* RhKF$_{6}$ (R$\bar{3}$), under 5 GPa: LDA average DOS within approximately ±0.2 eV of the Fermi level 0.704 states/eV per atom, spin polarization P close to the Fermi level -98.21 %, largest local spin magnetic moment μ$_{spin}$ 1.090 Bohr magnetons
* BaCN2 (R-3m), -1% biaxial strain in the (0001) plane: HSE06 lattice parameter along the a axis 4.254 Å, length of lattice vector c 15.44 Å, mass per unit volume 3.650 g/cc, average distance from each atom to its closest neighbor 1.622 Å, minimum distance from C to its nearest neighbors 1.229 Å, maximum distance from C to its first-shell neighbors 1.229 Å [experiment: unstrained BaCN2 (orthorhombic, Pn21a or Pnma): density = 3.11 g/cm³ (single crystal, X-ray density, X-ray diffraction)]